CuNi4Co3 (space group P4/mmm), (104) face by r2SCAN → electron work function 4.97 eV